Simulation summary

According to r2SCAN+rVV10, Hf₀.₅Zr₀.₅O₂ + 3.12 at.% Ca (cation basis), orthorhombic Pbca, antipolar, with 1.56% of O sites empty to balance the dopant charge (epitaxially strained to the (111) plane of the polar phase at +1% biaxial strain, in its own lowest-energy orientation, single Zr₁₆Hf₁₅CaO₆₃ SQS) has a mean Bader charge on Ca atoms of 1.59 e, a mean Bader charge on Hf atoms of 2.73 e, a mean Bader charge on Zr atoms of 2.69 e and a mean Bader charge on O atoms of -1.36 e.
According to r2SCAN+rVV10, Ca-doped polar orthorhombic HfO₂ (Pca2₁) with Ca on 3.12% of cation sites and charge-compensating vacancies on 1.56% of O sites ((111) film, ε_xx = ε_yy = -1%, single SQS cell (Hf₃₁CaO₆₃)) has a mean Bader charge on Ca atoms of 1.57 e, a mean Bader charge on Hf atoms of 2.73 e and a mean Bader charge on O atoms of -1.37 e.
At the r2SCAN+rVV10 level, HfO₂ + 3.12 at.% Ca (cation basis), orthorhombic Pbca, antipolar, with 1.56% of O sites empty to balance the dopant charge (fully relaxed, single Hf₃₁CaO₆₃ SQS) shows a mean Bader charge on Ca atoms of 1.58 e, a mean Bader charge on Hf atoms of 2.73 e and a mean Bader charge on O atoms of -1.37 e.
According to r2SCAN+rVV10, monoclinic (P21/c) ZrO2 with Ca on 3.12% of the cation sites and compensating vacancies on 1.56% of the O sites (clamped to the polar phase's (001) plane at -1% biaxial strain, in its own lowest orientation, one quasi-random Zr31CaO63 cell) has a mean Bader charge on Ca atoms of 1.57 e, a mean Bader charge on Zr atoms of 2.67 e and a mean Bader charge on O atoms of -1.34 e.
At the r2SCAN+rVV10 level, Hf₀.₅Zr₀.₅O₂:Ca (6.25 cat%) in the monoclinic P21/c phase with compensating V_O on 3.12% of sites (epitaxially strained to the (001) plane of the polar phase at -2% biaxial strain, in its own lowest-energy orientation, single Hf₁₅Zr₁₅Ca₂O₆₂ SQS) shows a mean Bader charge on Ca atoms of 1.57 e, a mean Bader charge on Hf atoms of 2.71 e, a mean Bader charge on Zr atoms of 2.67 e and a mean Bader charge on O atoms of -1.35 e.
According to r2SCAN+rVV10, ZrO₂ with the monoclinic P21/c structure and dual cation substitution by Ca (3.12%) and Mo (3.12%) (fully relaxed, single Zr₃₀CaMoO₆₄ SQS) has a mean Bader charge on Ca atoms of 1.57 e, a mean Bader charge on Zr atoms of 2.68 e, a mean Bader charge on Mo atoms of 2.85 e and a mean Bader charge on O atoms of -1.33 e.
At the r2SCAN+rVV10 level, Ca-doped polar orthorhombic HfO₂ (Pca2₁) with Ca on 6.25% of cation sites and charge-compensating vacancies on 3.12% of O sites ((001) film, ε_xx = ε_yy = +2%, single SQS cell (Hf₃₀Ca₂O₆₂)) shows a mean Bader charge on Ca atoms of 1.59 e, a mean Bader charge on Hf atoms of 2.73 e and a mean Bader charge on O atoms of -1.37 e.
At the r2SCAN+rVV10 level, P21/c-phase ZrO₂ doped with calcium (3.12% of cations), with oxygen vacancies on 1.56% of oxygen sites for charge compensation and on another 1.56% without compensation (fully relaxed, single Zr₃₁CaO₆₂ SQS) shows a mean Bader charge on Ca atoms of 1.57 e, a mean Bader charge on Zr atoms of 2.64 e and a mean Bader charge on O atoms of -1.34 e.